Calculated properties

At the PBE level, a neutral In vacancy in InGa2N3 (space group I-4m2) (30-atom cell) shows a total magnetization of the cell of 3 μB and a largest local spin magnetic moment μ_spin of 0.670 μB.

At the r2SCAN level, a neutral B-on-Cu antisite in chalcopyrite CuBS2 (32-atom cell) (remark: doubtful: the moment doesn't fit the electron count, so bands are partly filled on this k-mesh) shows a total magnetization of the cell of 0.664 μB and a largest local spin magnetic moment μ_spin of 0.122 μB.

At the PBEsol level, neutral V(Br) in vacancy-ordered double perovskite cesium hexabromoplatinate (36-atom cell) shows a total magnetization of the cell of 0.998 μB and a largest local spin magnetic moment μ_spin of 0.424 μB.

According to PBE0, Bi(Se) (site 2 of 3) in Ga3InSe3Te (space group P3m1, trigonal) (8.33% Bi) (remark: doubtful: differences from other cells or methods may come from unequal k-meshes, smearings or other settings) has a total magnetization of the cell of 0.000 μB and a largest local spin magnetic moment μ_spin of 0.001 μB.

According to PBEsol, neutral V(Li) in LiMnPd2 (space group Fm-3m, cubic) (32-atom cell) (remark: doubtful) has a total magnetization of the cell of 35.66 μB.

At the PBE level, neutral Na(Y) in sodium yttrium sulfide (space group R-3m, rhombohedral) (28-atom cell) (remark: doubtful: the moment doesn't fit the electron count, so bands are partly filled on this k-mesh) shows a total magnetization of the cell of 0.704 μB and a largest local spin magnetic moment μ_spin of 0.041 μB.

At the PBEsol level, Au(Mn) in rubidium tetrafluoromanganate(II) (space group Fmmm, orthorhombic) (1 in 4) shows a total magnetization of the cell of 3.999 μB and a largest local spin magnetic moment μ_spin of 4.483 μB.

At the PBEsol level, Ag(Zn) (site 2 of 5) in MgO6Zn5 (space group P3m1, trigonal) (1 in 15) (remark: doubtful) shows a total magnetization of the cell of 0.360 μB and a largest local spin magnetic moment μ_spin of 0.095 μB.

According to PBEsol, a neutral Si vacancy (site 1 of 4) in SnSi4C5 (space group Cm) (30-atom cell) has a total magnetization of the cell of 2.007 μB and a largest local spin magnetic moment μ_spin of 0.334 μB.

At the PBE level, neutral V(In) (site 1 of 2) in bixbyite indium oxide (40-atom cell) shows a total magnetization of the cell of 3 μB and a largest local spin magnetic moment μ_spin of 0.362 μB.

According to PBE, a neutral K vacancy in K2TaNbO6 (space group P4/mmm) (40-atom cell) (remark: doubtful: the moment doesn't fit the electron count, so bands are partly filled on this k-mesh) has a total magnetization of the cell of 0.629 μB and a largest local spin magnetic moment μ_spin of 0.034 μB.

According to r2SCAN, Ti substituting for Ga in Ag2InGaTe4 (space group I-4) (1 in 5) has a total magnetization of the cell of 1 μB and a largest local spin magnetic moment μ_spin of 0.868 μB.

At the PBEsol level, a neutral Ca vacancy in CaHfO2F2 (space group R3m) (24-atom cell) shows a total magnetization of the cell of 2 μB and a largest local spin magnetic moment μ_spin of 0.311 μB.

At the PBEsol level, Ta substituting for Ti (site 3 of 4) in TiSiC2 (space group P3m1) (1 in 12) (remark: doubtful) shows a total magnetization of the cell of 0.106 μB and a largest local spin magnetic moment μ_spin of 0.013 μB.

At the PBEsol+D3 level, Sn(Bi) (8-fold site) in Bi2O5S (space group Aem2, orthorhombic) (1 in 8) shows a total magnetization of the cell of 1 μB and a largest local spin magnetic moment μ_spin of 0.417 μB.

At the PBEsol level, neutral V(Rh) in spinel MgO4Rh2 (28-atom cell) (remark: doubtful: the moment doesn't fit the electron count, so bands are partly filled on this k-mesh) shows a total magnetization of the cell of 0.851 μB and a largest local spin magnetic moment μ_spin of 0.149 μB.

According to vdW-DF-cx, Al substituting for Si in YScSi2O7 (space group C2) (1 in 6) has a total magnetization of the cell of 1 μB and a largest local spin magnetic moment μ_spin of 0.478 μB.

At the PBE+D3(BJ) level, a neutral N interstitial in InGa3Al2N6 (space group P3m1) (36-atom cell) shows a total magnetization of the cell of 1 μB and a largest local spin magnetic moment μ_spin of 0.223 μB.

At the PW91 level, N(O) in yttrium orthoaluminate (space group R-3c, rhombohedral) (16.7% N) shows a total magnetization of the cell of 1 μB and a largest local spin magnetic moment μ_spin of 0.251 μB.

According to PBE+D3(BJ), V substituting for Sn (site 1 of 2) in Sn3GeSe8 (space group P-3m1) (1 in 9) (remark: doubtful: the moment doesn't fit the electron count, so bands are partly filled on this k-mesh) has a total magnetization of the cell of 1.297 μB and a largest local spin magnetic moment μ_spin of 1.028 μB.

According to PBEsol, Cu(Zn) in ordered Cd0.5Zn0.5O (space group P3m1, trigonal) (1 in 9) has a total magnetization of the cell of 1.074 μB and a largest local spin magnetic moment μ_spin of 0.560 μB.

According to LAK, Bi(Si) (site 2 of 2) in ordered Ge1.5Si1.5N4 (space group C2, monoclinic) (1 in 6) has a total magnetization of the cell of 1 μB and a largest local spin magnetic moment μ_spin of 0.206 μB.

At the RPBE+D3 level, neutral V(In) in ordered In0.25Ga0.75N (space group P3m1, trigonal) (32-atom cell) (remark: doubtful: the moment doesn't fit the electron count, so bands are partly filled on this k-mesh) shows a total magnetization of the cell of 2.598 μB and a largest local spin magnetic moment μ_spin of 0.229 μB.

At the PBE level, Ti(V) in thortveitite-type manganese pyrovanadate (25% Ti) shows a total magnetization of the cell of 19 μB and a largest local spin magnetic moment μ_spin of 4.298 μB.

According to revTPSS, neutral V(P) in pyrite-type platinum diphosphide (24-atom cell) (remark: doubtful) has a total magnetization of the cell of 0.335 μB and a largest local spin magnetic moment μ_spin of 0.068 μB.

At the PBE level, neutral V(S) in O2PbSTi (space group P4mm, tetragonal) (30-atom cell) (remark: doubtful) shows a total magnetization of the cell of 0.222 μB and a largest local spin magnetic moment μ_spin of 0.385 μB.

At the PBE level, As(S) (site 1 of 4) in ordered W0.75Mo0.25S2 (space group P-6m2, hexagonal) (1 in 24) (remark: doubtful) shows a total magnetization of the cell of 0.000 μB and a largest local spin magnetic moment μ_spin of 0.000 μB.

According to r²SCAN+rVV10, neutral V(Ga) (6-fold site) in β-gallium oxide (space group C2/m, monoclinic) (30-atom cell) has a total magnetization of the cell of 3 μB and a largest local spin magnetic moment μ_spin of 0.684 μB.

According to PBE, Sb substituting for Ti (site 2 of 2) in TiSiO4 (space group P2) (1 in 6) has a total magnetization of the cell of 1 μB and a largest local spin magnetic moment μ_spin of 0.152 μB.

According to PBE, Al(Ge) (4-fold site) in Ge2N4Sn (space group R3m, rhombohedral) (1 in 8) has a total magnetization of the cell of 0.998 μB and a largest local spin magnetic moment μ_spin of 0.110 μB.

According to PBEsol, neutral V(Sc) (site 1 of 2) in ordered Sc0.6In0.4N (space group R-3m, rhombohedral) (30-atom cell) (remark: doubtful: the moment doesn't fit the electron count, so bands are partly filled on this k-mesh) has a total magnetization of the cell of 1.258 μB and a largest local spin magnetic moment μ_spin of 0.243 μB.

At the PBEsol level, Ta(Hf) (site 2 of 2) in ordered Hf0.75Zr0.25O2 (space group Pmm2, orthorhombic) (1 in 6) shows a total magnetization of the cell of 0.957 μB and a largest local spin magnetic moment μ_spin of 0.629 μB.